First-principles data

Crystal & Symmetry & Method & Result \\
\hline
PbSi3 & P-4m2 & r²SCAN+rVV10 & width of the hyperbolic range of photon energy 0.00 eV; chroma C* 1; lightness L* 74; redness a* 0.00; yellowness b* -1; share of sunlight that a flat surface absorbs 56 % \\
Ni$_{3}$C & R$\bar{3}$c, rhombohedral & DFT (r2SCAN) & width of the hyperbolic range of photon energy 0.00 eV; chroma C* 6; lightness L* 75; redness a* 3; yellowness b* 6; least plasma energy over polarisations 3.43 eV \\
Ca2InN & Cmcm & r²SCAN+rVV10 & width of the hyperbolic range of photon energy 1.19 eV; chroma C* 4; lightness L* 72; redness a* 3; yellowness b* 3; least plasma energy over polarisations 0.55 eV \\
Heusler InZrCu$_{2}$ & - & DFT (r2SCAN) & width of the hyperbolic range of photon energy 0.00 eV; chroma C* 9; lightness L* 71; redness a* 9; yellowness b* 1; least plasma energy over polarisations 5.22 eV \\
Pb$_{3}$HgHo$_{2}$ & Amm2, orthorhombic & DFT (r2SCAN) & width of the hyperbolic range of photon energy 0.00 eV; chroma C* 2; lightness L* 82; redness a* 0.00; yellowness b* 2; least plasma energy over polarisations 3.96 eV \\
Ga$_{2}$Ni$_{6}$Dy$_{3}$ & Im$\bar{3}$m, cubic & r²SCAN+rVV10 & width of the hyperbolic range of photon energy 0.00 eV; chroma C* 12; lightness L* 85; redness a* -3; yellowness b* 12; least plasma energy over polarisations 2.19 eV \\
Pd20Te7 & R-3 & DFT (r2SCAN) & width of the hyperbolic range of photon energy 0.00 eV; chroma C* 4; lightness L* 77; redness a* 1; yellowness b* 4; least plasma energy over polarisations 2.37 eV \\
HgCu$_{2}$Nd$_{2}$ & Cmmm, orthorhombic & DFT (r2SCAN) & width of the hyperbolic range of photon energy 0.00 eV; chroma C* 11; lightness L* 78; redness a* 3; yellowness b* 11; least plasma energy over polarisations 3.58 eV \\
B2 CuSc & Pm$\bar{3}$m, cubic & r²SCAN+rVV10 & width of the hyperbolic range of photon energy 0.00 eV; chroma C* 16; lightness L* 68; redness a* 6; yellowness b* 15; least plasma energy over polarisations 5.60 eV \\
Cr$_{5}$B$_{3}$ & I4/mcm, tetragonal & DFT (r2SCAN) & width of the hyperbolic range of photon energy 0.00 eV; chroma C* 1; lightness L* 77; redness a* 1; yellowness b* -1; least plasma energy over polarisations 4.40 eV \\
ZnNi2O3(O2) & C2/m & DFT (r2SCAN) & width of the hyperbolic range of photon energy 0.25 eV; chroma C* 1; lightness L* 56; redness a* 1; yellowness b* 1; share of sunlight that a flat surface absorbs 70 % \\
GaCdSm & P$\bar{6}$2m, hexagonal & DFT (r2SCAN) & width of the hyperbolic range of photon energy 0.00 eV; chroma C* 3; lightness L* 80; redness a* -3; yellowness b* -1; least plasma energy over polarisations 1.08 eV \\
Bi$_{3}$CuLa$_{5}$ & P6$_{3}$/mcm, hexagonal & DFT (r2SCAN) & width of the hyperbolic range of photon energy 0.00 eV; chroma C* 3; lightness L* 70.2; redness a* 1; yellowness b* -3; least plasma energy over polarisations 1.56 eV \\
Y$_{2}$B$_{3}$C$_{2}$ & Cmmm, orthorhombic & DFT (r2SCAN) & width of the hyperbolic range of photon energy 0.00 eV; chroma C* 7; lightness L* 63; redness a* 6; yellowness b* 4; least plasma energy over polarisations 4.14 eV \\
AlMnFe$_{2}$ & I4/mmm, tetragonal & DFT (r2SCAN) & width of the hyperbolic range of photon energy 0.00 eV; chroma C* 5; lightness L* 79.3; redness a* 5; yellowness b* -1; least plasma energy over polarisations 1.74 eV \\
Zn$_{3}$NiTi & Pm$\bar{3}$m, cubic & DFT (r2SCAN) & width of the hyperbolic range of photon energy 0.00 eV; chroma C* 7; lightness L* 75.8; redness a* -5; yellowness b* 5; least plasma energy over polarisations 2.84 eV \\
Pd$_{5}$Se$_{8}$ & F$\bar{4}$3m, cubic & DFT (r2SCAN) & width of the hyperbolic range of photon energy 0.00 eV; chroma C* 5; lightness L* 78; redness a* 5; yellowness b* 1; least plasma energy over polarisations 1.48 eV \\
La$_{3}$GeN & Pm$\bar{3}$m, cubic & DFT (r2SCAN) & width of the hyperbolic range of photon energy 0.00 eV; chroma C* 9; lightness L* 74; redness a* -8; yellowness b* 4; least plasma energy over polarisations 4.40 eV \\
Ta$_{5}$B$_{6}$ & Cmmm, orthorhombic & DFT (r2SCAN) & width of the hyperbolic range of photon energy 0.00 eV; chroma C* 6; lightness L* 78; redness a* 1; yellowness b* 6; least plasma energy over polarisations 5.06 eV \\
Ta6Nb5 & C2/m & r²SCAN+rVV10 & width of the hyperbolic range of photon energy 0.00 eV; chroma C* 6; lightness L* 73; redness a* 5; yellowness b* -3; least plasma energy over polarisations 6.91 eV \\
TaLa$_{4}$N$_{5}$ & I4/m, tetragonal & DFT (r2SCAN) & width of the hyperbolic range of photon energy 0.00 eV; chroma C* 11; lightness L* 54; redness a* -2; yellowness b* -11; least plasma energy over polarisations 3.13 eV \\
SnTi$_{2}$ & P6$_{3}$/mmc, hexagonal & r²SCAN+rVV10 & width of the hyperbolic range of photon energy 0.00 eV; chroma C* 7; lightness L* 77; redness a* -2; yellowness b* 6; least plasma energy over polarisations 1.30 eV \\
AgPd$_{2}$Nd$_{2}$ & P4/mbm, tetragonal & DFT (r2SCAN) & width of the hyperbolic range of photon energy 0.00 eV; chroma C* 7.1; lightness L* 76; redness a* -2; yellowness b* 7; least plasma energy over polarisations 3.41 eV \\
Ni$_{2}$Fe$_{3}$ & P4/mmm, tetragonal & r²SCAN+rVV10 & width of the hyperbolic range of photon energy 0.00 eV; chroma C* 4; lightness L* 83; redness a* -2; yellowness b* 4; least plasma energy over polarisations 6.01 eV \\
Hf4CoGa & F-43m & DFT (r2SCAN) & width of the hyperbolic range of photon energy 0.00 eV; chroma C* 4; lightness L* 76.8; redness a* 2; yellowness b* -3; least plasma energy over polarisations 1.45 eV \\
Ti3SiN2 & P63/mmc & DFT (r2SCAN) & width of the hyperbolic range of photon energy 0.00 eV; chroma C* 9; lightness L* 83; redness a* 1; yellowness b* 8; least plasma energy over polarisations 3.03 eV \\
HfIr$_{2}$Si & Cmcm, orthorhombic & DFT (r2SCAN) & width of the hyperbolic range of photon energy 0.00 eV; chroma C* 5; lightness L* 75; redness a* -5; yellowness b* 1; least plasma energy over polarisations 2.43 eV \\
Ti$_{2}$Ge & P6$_{3}$/mmc, hexagonal & r²SCAN+rVV10 & width of the hyperbolic range of photon energy 0.00 eV; chroma C* 4; lightness L* 77; redness a* -2; yellowness b* 3; share of sunlight that a flat surface absorbs 43 % \\
Zr$_{3}$Mg$_{4}$ & R$\bar{3}$m, rhombohedral & DFT (r2SCAN) & width of the hyperbolic range of photon energy 0.00 eV; chroma C* 3; lightness L* 88; redness a* 1; yellowness b* 2; least plasma energy over polarisations 2.06 eV \\
Sc$_{2}$AsSe & P6$_{3}$/mmc, hexagonal & DFT (r2SCAN) & width of the hyperbolic range of photon energy 0.48 eV; chroma C* 1; lightness L* 62; redness a* -1; yellowness b* 0.0; least plasma energy over polarisations 2.03 eV \\
CaGe & Cmcm, orthorhombic & DFT (r2SCAN) & width of the hyperbolic range of photon energy 0.01 eV; chroma C* 7; lightness L* 71; redness a* -7; yellowness b* -2; least plasma energy over polarisations 2.08 eV \\
NiScGe & Pnma, orthorhombic & r²SCAN+rVV10 & width of the hyperbolic range of photon energy 0.00 eV; chroma C* 3; lightness L* 73; redness a* 2; yellowness b* 2; least plasma energy over polarisations 2.87 eV \\